First-principles data

At the r2SCAN-D4//ωB97X-D3(BJ) level, the reaction GeH2FCl(g) → GeHFCl(g) + H(g) (remark: not checked against measurements) shows a bond dissociation energy at 0 K of 3.32 eV.

According to DFT-r2SCAN, tetragonal P42/nmc HfO2 with C substituting 6.25% of the cations (stress-free, Hf30C2O64 SQS supercell, one configuration) (remark: the same calculation in r2SCAN+rVV10 missed its lab check; the tetragonal cell is distorted, and is tetragonal only on average; the cell is held, and may deform if free) has a mean static permittivity (at fixed strain) of 30.3, a lowest principal static permittivity (at fixed strain) of 22.2, a middle principal static permittivity (at fixed strain) of 33.8 and a highest principal static permittivity (at fixed strain) of 34.8.

At the PBE0-D3(BJ)//ωB97X-D3(BJ) level, the gas-phase dissociation GaMe2(nPr) → GaMe(nPr) + CH3 (remark: not checked against measurements) shows a bond dissociation energy at 0 K of 3.13 eV.

According to DD-r2SCAN, the As(Si)–H(i) pair in quartz (silicon(IV) oxide) (#154) (total magnetic moment 0 μB for q = 0 and 1 μB for q = -1) (remark: it has rearranged away from the named sites; one charge is never the lowest (negative U); one vibration describes it poorly; from an extrapolated curve; such barriers missed their lab check, and real ones can be far lower) has a classical capture barrier from the configuration-coordinate curves (electron capture at charge 0) of 0.30 eV and a Marcus capture barrier (electron capture at charge 0) of 0.11 eV.

According to DFT-r2SCAN, an O atom (bonded to 2 In and 2 Zn at 2.04 to 2.15 Å) in amorphous phase of In-Ga-Zn-O with 2:1:3 cation stoichiometry (no defects, quench #2) (remark: such values missed their lab check; a learned potential made the glass) has a quadrupole coupling C_Q of ¹⁷O of -2.79 MHz and a field-gradient asymmetry η of 0.33.

At the PBE0-D3(BJ) on r2SCAN+rVV10 geometries level, the reaction Si-H + NH3 → Si-NH2 + H2 of one molecule with one Si-H bond in hydrogenated a-SiCN containing 21 atom % H (Si46N32C26H28 supercell) (one site selected for low TS energy, d(Si–H) = 1.49 Å, attacked Si with 1 H and 3 N neighbors, leaving H with 1 Si) (remark: the glass is a bond-switching model; this glass's gap and easiest reactions may be those of defects; the highest of 2 saddles) shows a theoretical gap of the cell at Γ (at the transition state) of 3.12 eV.

According to TASK, silicon dangling bond with two Si neighbors and one O neighbor, near the interface of a Hf0.5Zr0.5O2/SiO2 bilayer on Si(001) (depth 0.6 Å in the Si, upper (001) face against SiO2, interface 1) (remark: one site in one model; the same calculation in HSE06 failed its lab check) has an effective correlation energy U (charge 0) of 1.10 eV.

According to B2GP-PLYP-D3(BJ)//ωB97X-D3(BJ), gaseous TiF (name: titanium monofluoride) has a vertical ionization energy of 6.93 eV.

According to r2SCAN-D4//ωB97X-D3(BJ), gaseous SeI4 (name: selenium tetraiodide) (remark: not checked against measurements; probably a little low, as the bonds to iodine come out too short) has a vertical electron affinity of 2.83 eV and an anion vertical detachment energy (the anion is rearranged) of 3.88 eV.

At the optB88-vdW//rev-vdW-DF2 level, the reaction Co(acac)3* → Co(CH3C(O)CHC(CH2)O)(acac)2* + H* on Co/Si-terminated CoSi(100) (acac: acetylacetonate) (remark: the same calculation in rev-vdW-DF2 missed its lab check) shows an activation barrier from the adsorbed reactant of 0.82 eV and an energy of the transition state relative to the gas-phase reactant of -1.50 eV.

At the PW6B95-D3(BJ)//ωB97X-D3(BJ) level, the pre-reactive complex for gas-phase ligand exchange between WOF4 and Al(CH3)3 to form WO(CH3)F3 and Al(CH3)2F (singlet spin state) (remark: not checked against measurements) shows an enthalpy at 298 K relative to the separated reactants of -25.1 kJ/mol.

At the RPBE//rev-vdW-DF2 level, the reaction RuCp2* → Ru(Cp)* + (Cp)* on Ru(0001) precovered with 7.5 H per nm² (1.59 nm² cell) (remark: DFT didn't follow the whole path) shows an energy of the transition state relative to the gas-phase reactant of 2.30 eV.

At the B2GP-PLYP-D3(BJ)//ωB97X-D3(BJ) level, the reaction PO2(OH)(g) → PO(OH)(g) + O(g) (remark: not checked against measurements) shows a bond dissociation energy at 0 K of 4.88 eV.

According to PBEsol on r2SCAN+rVV10 geometries, a shorted MIM capacitor with a wurtzite Al0.67Sc0.33N(0001) dielectric and Pt(111) electrodes (8 cation planes thick, ordered alloy with zigzag chains of the rarer cation, fcc Pt strained to fit the film, single domain, with 1 N added for each outermost cation at its top interface, at the bottom electrode) (remark: the same calculation in r2SCAN+rVV10 missed its lab check; an interface reacted; includes any change in the interface's bonding) has a change in the electron barrier on polarization switching (pointing away from the electrode minus toward it) of -0.34 eV.

At the LAK on r2SCAN geometries level, an O atom (bonded to 1 In, 1 Ga and 1 Zn; 3.76 Å from the defect) at an O vacancy holding two H (charge 0; as two H on metals; the missing O was bonded to 2 In and 2 Zn; nearest metals Zn at 2.1 Å, Zn at 2.2 Å, In at 2.2 Å, In at 2.5 Å and Zn at 3.5 Å) in amorphous phase of In-Ga-Zn-O with 1:1:2 cation stoichiometry (remark: such values missed their lab check; a learned potential made the glass) shows a quadrupole coupling C_Q of ¹⁷O of 5.35 MHz.

At the ωB97X-D3(BJ) level, the gas-phase protolysis Si(CH3)3(N(CH3)2) + HCl → SiCl(CH3)3 + HN(CH3)2 shows an activation entropy at 298 K and 1 bar (from separated reactants, singlet path) of -167.0 J/(mol K) and a zero-point contribution to the activation enthalpy (from separated reactants, singlet path) of 24.2 kJ/mol.

According to LDA on r2SCAN geometries, the stacking fault on (110) in MoSi2 (I4/mmm) (with a shift of 1/4[1-11], under 3% compressive strain along the plane's normal, counting the work against that constant stress) (remark: the same calculation in r2SCAN missed its lab check) has a fault energy of 164 mJ/m².

According to HISS + transition-state theory with a kT/h prefactor, an O vacancy near the interface of SiO2 on Si0.75Ge0.25(001) strained to Si (0.9 Å into the Si0.75Ge0.25 from interface 1, total charge 0, reaction: Si-Si + H2 → Si-H + H-Si) (remark: one path at one site in one model; the reactants have a lower arrangement; not checked against measurements) has a log10 of the zero-point-corrected forward rate per second (at 125 °C) of -6.8 and a log10 of the zero-point-corrected forward rate per second (at 400 °C) of 1.5.

At the r2SCAN-D4//rev-vdW-DF2 level, solid SiI4 (molecular crystal, space group Pa-3, 8 formula units per primitive cell) (remark: the same calculation in rev-vdW-DF2 missed its lab check on differences between like compounds; melting and decomposition are ignored) shows a log10 of the vapor pressure in Pa (25 °C) of 3.1, a log10 of the vapor pressure in Pa (50 °C) of 3.9, a log10 of the vapor pressure in Pa (100 °C) of 5.2, a log10 of the vapor pressure in Pa (150 °C) of 6.2 and a sublimation temperature at a vapor pressure of 1 Torr of 273 K.

At the PBEsol + Boltzmann transport with a constant mean free path level, Bi2CuZr6 (#189) (after r2SCAN structural relaxation) (remark: not checked against measurements) shows a transverse orbital magnetoresistance Δρ/ρ (averaged over three axes, with field times mean free path at 100 T nm) of 0.87 %, a transverse orbital magnetoresistance Δρ/ρ (averaged over three axes, with field times mean free path at 1000 T nm) of 30 %, a longitudinal orbital magnetoresistance Δρ/ρ (averaged over three axes, with field times mean free path at 100 T nm) of 0.44 % and a longitudinal orbital magnetoresistance Δρ/ρ (averaged over three axes, with field times mean free path at 1000 T nm) of 15 %.

According to r2SCAN+rVV10, the reaction O-H* + HfCp2Cl2 → O-Hf(C5H5)Cl2* + CpH (HfCp2Cl2 = dichlorobis(cyclopentadienyl)hafnium) on amorphous Al2O3 with 7.2×10¹⁴ OH/cm² (1.11 nm² supercell) (remark: not checked against measurements; one patch of a glass that a learned potential made; the slab has a lower form) has a reaction energy (from the separated reactants to the adsorbed products) of -1.34 eV, a reaction energy (from the separated reactants to the separated products) of -0.78 eV and a desorption energy of the gaseous product of 0.56 eV.

According to optB88-vdW//r2SCAN+rVV10, an inhibitor layer of trimethoxy(propyl)silane (bound by Si(nPr)(OMe)3 → SiC5H13O2* + CH2O* + ½ H2) on clean molybdenum (110) surface (1.54 nm² supercell) (remark: r2SCAN+rVV10 missed its lab check on layers' densities and losses; its electronic state is in doubt; the first product reacted further) has a reaction energy per added molecule (from 2 to 2.6 per nm²) of 0.91 eV.

According to DFT-r2SCAN, an O atom (bonded to 2 In and 2 Zn; 3.67 Å from the defect) at interstitial H (charge -1; as a hydroxyl; nearest metals Ga at 2.3 Å, Zn at 2.5 Å, Zn at 2.6 Å, In at 3.0 Å and Zn at 3.1 Å) in amorphous InGaZnO4 (cooled at 3 K/ps) (remark: not checked against measurements; a learned potential made the glass; it may ionize in a larger cell; metals trap two of the electrons, and in HSE06 such forms are almost never as stable as charge +1; without the cell's charged background, about 0.2 eV higher per unit of positive charge; with the core hole its sign may differ) has an initial-state O 1s binding-energy shift (relative to its element's mean in the defect-free film) of -0.15 eV and an initial-state O 1s binding-energy shift (relative to the same atom without the defect) of 0.10 eV.

At the r2SCAN+rVV10 on rev-vdW-DF2 geometries level, an ordered monolayer of the thiol C6H6S (R-SH → RS* + ½ H2, R = phenyl) on bare Cu(111) substrate (molecules packed at 4.55 per nm², 2 to a cell) (remark: this kind of calculation missed its lab check; without the metal adatoms that real thiolates bind; such changes were mostly too negative) shows a change in work function on coating of -1.36 eV.